DFT results

compound	symmetry	theory	formation energy [eV per atom]
Ti3Ag2	I4/mmm	PET-OMat-S (machine-learned potential)	0.0